Simulation summary

monoclinic AuGaS2 (gold gallium sulfide) (space group Cc), at 300 kelvin by r2SCAN => a-axis lattice thermal conductivity 3.9 W m-1 K-1, lattice thermal conductivity along the b axis 1.8 W m-1 K-1, κL along c 2.2 W m-1 K-1
monoclinic MgCoP4O12 (space group C2/c) by r²SCAN+U => magnetic moment per atom 0.00 Bohr magnetons per atom